GeO16Si7 (Cmmm) was studied in hybrid DFT (HSE06), where its bandgap calculated with spin–orbit coupling (SOC) equals 6.79 eV, its ρ_calc equals 4.58 g/cm³ and its ΔE vs. competing phases equals 170 meV atom⁻¹.
Within r²SCAN+rVV10, the (011) Be24Mg6S5Se25 surface (Pm) is found to have a surface energy per unit area of 0.68 J m⁻².
GaNbO4 (P2/c) was studied in Meep, on r²SCAN with the gap of HSE06, where its wire-grid PER at 193 nm equals 35.6 dB and its WGP transmission T (λ = 193 nm) equals 22 %.
Within DFT (r2SCAN), the (0001) BeOs surface (P-6m2) is found to have a surface energy per unit area of 2.49 J m⁻².
Within DFT (r2SCAN), CaAlSi4 (R-3m) is found to have a mean atomic volume of 20.9 Å³/atom.
Within DFT (r2SCAN), BLiS3Zn (Cc) is found to have a calculated direct gap E_g^dir of 2.92 eV.
The (01-13) surface of Cu3Se4 (P-3m1) was studied in r²SCAN+rVV10, where its vacuum work function equals 5.36 eV.
Within DFT (r2SCAN), the (110) Ru2Si surface (Fm-3m) is found to have a vacuum work function of 4.88 eV.